{"compound": "ScIn5GaAl5O18", "space_group": "Cm", "method": "HISS", "calculated bandgap energy Eg from HISS [eV]": 5.53}
{"compound": "lithium metaarsenate", "space_group": "Pnna", "method": "HISS", "calculated bandgap energy Eg from HISS [eV]": 5.68, "calculated smallest vertical gap relative to the band gap Eg, both from HISS [eV]": 0.00}
{"compound": "Na2BeSiSe4", "space_group": "Pc", "method": "HISS", "calculated bandgap energy Eg from HISS [eV]": 4.18, "calculated smallest vertical gap relative to the band gap Eg, both from HISS [eV]": 0.00}
{"compound": "LiCdZnGaO4", "space_group": "Pc", "method": "HISS", "calculated bandgap energy Eg from HISS [eV]": 4.02, "calculated smallest vertical gap relative to the band gap Eg, both from HISS [eV]": 0.00}
{"compound": "CaAs2O6", "space_group": "P-31m", "method": "HISS", "calculated bandgap energy Eg from HISS [eV]": 6.87, "calculated smallest vertical gap relative to the band gap Eg, both from HISS [eV]": 0.28}